Simulation summary

Formula & Case & Method & Remark & Result \\
\hline
native oxide of molybdenum, modeled as amorphous MoO3 with 4.1 OH per nm² & reaction Ru(EtCp)2 → C14H17Ru* + H* (by C-H scission; Ru(EtCp)2 = bis(ethylcyclopentadienyl)ruthenium) at a full inhibitor layer of pyridine (bound by pyridine → C5H4N* + H*; 2.0 per nm²), less one molecule per cell,, 1.46 nm² supercell & rev-vdW-DF2//r2SCAN+rVV10 & not checked against measurements; an unconfirmed saddle; its electronic state is in doubt; one patch of a glass that a learned potential made & ΔETS (vs. separated reactants) 1.42 eV; ETS − EIS, with the adsorbed state as initial state (IS) 2.26 eV; inhibitor-induced shift in transition-state energy (inhibited minus uninhibited surface, each at its best site) 1.17 eV \\
W(110) (clean surface) & reaction [C6H5N]H* + MoO2(acac)2 → [C6H5N]MoO2(acac)* + Hacac (MoO2(acac)2 = bis(acetylacetonato)dioxomolybdenum) at a full inhibitor layer of aniline (bound by aniline → C6H6N* + ½ H2; 2.7 per nm²), 1.48 nm² supercell & r2SCAN+rVV10 & not checked against measurements; from a constrained structure, not a true saddle & ΔETS (vs. separated reactants) -1.40 eV; ETS − EIS, with the adsorbed state as initial state (IS) 1.71 eV \\